low-density a-InGaZnO₄ (ρ = 4.75 g/cm³), Ga atom (neighbours O at 1.81, 1.84 and 1.84 Å; H at 1.65 Å; nearest metal In at 2.97 Å; 1.65 Å from the defect) at an O vacancy holding one H (charge +1; as H on metal; the missing O was bonded to 1 Ga and 3 Zn; nearest metals Ga at 1.7 Å, Zn at 2.0 Å, Zn at 2.3 Å, Zn at 2.6 Å and Ga at 3.8 Å)
functional: HSE06 on r²SCAN geometries
remark: such values missed their lab check; a learned potential made the glass
C_Q(⁷¹Ga): 16.1 MHz
quadrupole asymmetry parameter η: 0.44